Calculated properties

Within DFT (PBE), Nb9C8S2 (P-6m2) is found to have an energy of formation of -0.62 eV/atom.
Mg(OH)2·H2O (Cc) was studied in r2SCAN meta-GGA, where its net moment equals 0.00 μB/atom.